CdIn2Po4 (space group I-4) by r2SCAN+rVV10 -> mean Bader charge (Cd) 0.44 e, mean Bader charge (In) 0.63 e, mean Bader charge (Po) -0.42 e
intermetallic SrFe2Rh3 (space group P6/mmm) by DFT-r2SCAN -> mean Bader charge (Sr) 1.38 e, mean Bader charge (Fe) 0.46 e, mean Bader charge (Rh) -0.77 e
cubic CrN by DFT-r2SCAN -> mean Bader charge (Cr) 1.61 e, mean Bader charge (N) -1.61 e
zinc iron oxide Zn2Fe7O12 (space group I41/amd) by r2SCAN+U -> mean Bader charge (Zn) 1.34 e, mean Bader charge (Fe) 1.85 e, mean Bader charge (O) -1.30 e
copper indium chromium oxide Cu2InCrO4 (space group P-3m1) by r2SCAN+U -> mean Bader charge (Cu) 0.59 e, mean Bader charge (In) 1.95 e, mean Bader charge (Cr) 1.86 e, mean Bader charge (O) -1.25 e
Rb3Ce2InSe6 (space group C2/m) by r2SCAN+rVV10 -> mean Bader charge (Rb) 0.79 e, mean Bader charge (Ce) 1.82 e, mean Bader charge (In) 1.27 e, mean Bader charge (Se) -1.21 e
AgPuH2Cl8 (space group P-1) by r2SCAN+rVV10 -> mean Bader charge (Ag) 0.81 e, mean Bader charge (Pu) 2.23 e, mean Bader charge (H) 0.36 e, mean Bader charge (Cl) -0.47 e
PbPdIO6 (space group C2) by DFT-r2SCAN -> mean Bader charge (Pb) 1.59 e, mean Bader charge (Pd) 1.32 e, mean Bader charge (I) 3.52 e, mean Bader charge (O) -1.07 e
intermetallic SrRuGa4 (space group Pmma) by DFT-r2SCAN -> mean Bader charge (Sr) 1.34 e, mean Bader charge (Ru) -1.01 e, mean Bader charge (Ga) -0.08 e
calcium yttrium silver selenide CaYAgSe3 (space group C2/m) by DFT-r2SCAN -> mean Bader charge (Ag) 0.25 e, mean Bader charge (Ca) 1.54 e, mean Bader charge (Y) 1.96 e, mean Bader charge (Se) -1.25 e
intermetallic LaAu2In3 (space group C2/m) by DFT-r2SCAN -> mean Bader charge (La) 1.56 e, mean Bader charge (Au) -1.17 e, mean Bader charge (In) 0.26 e
intermetallic YPd3In2 (space group Pnma) by DFT-r2SCAN -> mean Bader charge (Y) 1.77 e, mean Bader charge (Pd) -0.83 e, mean Bader charge (In) 0.36 e
C24H16Cd2N14O6 (space group P-1) by r2SCAN+rVV10 -> mean Bader charge (Cd) 1.34 e, mean Bader charge (C) 0.28 e, mean Bader charge (O) -0.57 e, mean Bader charge (N) -0.54 e, mean Bader charge (H) 0.10 e
cobalt aluminum silicide CoAl2Si2 (space group C2/m) by DFT-r2SCAN -> mean Bader charge (Co) -2.33 e, mean Bader charge (Al) 1.88 e, mean Bader charge (Si) -0.71 e
Cu2NiPSe4 (space group P1) by DFT-r2SCAN -> mean Bader charge (Cu) 0.43 e, mean Bader charge (Ni) 0.43 e, mean Bader charge (P) 0.40 e, mean Bader charge (Se) -0.42 e
intermetallic Mg4AgAu15 (space group P4/mmm) by DFT-r2SCAN -> mean Bader charge (Mg) 1.65 e, mean Bader charge (Ag) 0.28 e, mean Bader charge (Au) -0.46 e